Simulation summary

Calculations on C diffusion along the Σ3(111)[1-10] symmetric tilt GB in bcc Mo with RPBE (remark: the same calculation in r2SCAN missed its lab check) yield an activation energy including any defect formation (along [1-10]) of 1.87 eV, an activation energy including any defect formation (along [11-2]) of 1.91 eV, an activation energy in the easiest direction minus the bulk's of 0.63 eV and an activation energy in the easiest direction minus the bulk's, plus the segregation energy of -1.59 eV.

Calculations on bulk diffusion of O in Ru with PBEsol (remark: the same calculation in r2SCAN missed its lab check) yield an activation energy including any defect formation of 1.04 eV.

With PBEsol, we obtain for Al transport along the Σ5 (001) twist grain boundary in fcc Cu (remark: the same calculation in r2SCAN missed its lab check) an activation energy including any defect formation (along [310]) of 0.94 eV.

With RPBE, we obtain for bulk diffusion of La in Rh (remark: the same calculation in r2SCAN missed its lab check) an activation energy including any defect formation of 2.53 eV.

Calculations on F diffusion along the coincidence interface of Rh(111) with β-Si3N4(0001) (matched at 25:3 surface cells, rotated by 30°, Si3N4 strained by 2% and 2%) with PBEsol (remark: the same calculation in r2SCAN missed its lab check; an idealized interface; metastable, as the host can rebuild around the defect) yield an activation energy including any defect formation (along [-101]) of 1.76 eV, an activation energy including any defect formation (along [1-21]) of 1.76 eV, an activation energy in the easiest direction minus the bulk's of -0.70 eV and an activation energy in the easiest direction minus the bulk's, plus the segregation energy of -3.87 eV.

With RPBE, we obtain for interfacial diffusion of Re along the Ti-terminated Rh(111)–TiN(111) coincidence boundary (matched at 16:13 surface cells, rotated by 13.9°, TiN strained by -0.4% and -0.4%) (remark: the same calculation in r2SCAN missed its lab check; an idealized interface; metastable, as the host can rebuild around the defect; not relaxed in its magnetic state) an activation energy including any defect formation (along [-101]) of 3.84 eV, an activation energy including any defect formation (along [1-21]) of 3.84 eV, an activation energy in the easiest direction minus the bulk's of -0.36 eV and an activation energy in the easiest direction minus the bulk's, plus the segregation energy of -0.16 eV.

Calculations on Cu transport along the Σ9 (221) symmetric [1-10]-tilt grain boundary in face-centered cubic Ir with RPBE (remark: the same calculation in r2SCAN missed its lab check) yield an activation energy including any defect formation (along [1-10]) of 2.33 eV, an activation energy including any defect formation (along [11-4]) of 2.72 eV, an activation energy in the easiest direction minus the bulk's of -1.48 eV and an activation energy in the easiest direction minus the bulk's, plus the segregation energy of -1.69 eV.

With RPBE, we obtain for interfacial diffusion of Pt along the Ti-terminated Ir(111)–TiN(111) coincidence boundary (matched at 16:13 surface cells, rotated by 13.9°, TiN strained by 0.8% and 0.8%) (remark: the same calculation in r2SCAN missed its lab check; an idealized interface; metastable, as the host can rebuild around the defect) an activation energy including any defect formation (along [-101]) of 3.33 eV, an activation energy including any defect formation (along [1-21]) of 3.33 eV, an activation energy in the easiest direction minus the bulk's of -0.57 eV and an activation energy in the easiest direction minus the bulk's, plus the segregation energy of -0.93 eV.

With PBEsol, we obtain for Re lattice diffusion in bcc W (remark: the same calculation in r2SCAN missed its lab check) an activation energy including any defect formation of 4.94 eV.

With RPBE, we obtain for Ag interface diffusion at the Ru(0001) ∥ TiN(111) CSL interface (Ti termination) (matched at 16:13 surface cells, rotated by 13.9°, TiN strained by 0.3% and 0.3%) (remark: the same calculation in r2SCAN missed its lab check; an idealized interface) an activation energy including any defect formation (along [2-1-10]) of 3.51 eV, an activation energy including any defect formation (along [01-10]) of 3.51 eV, an activation energy in the easiest direction minus the bulk's of -0.94 eV and an activation energy in the easiest direction minus the bulk's, plus the segregation energy of -1.66 eV.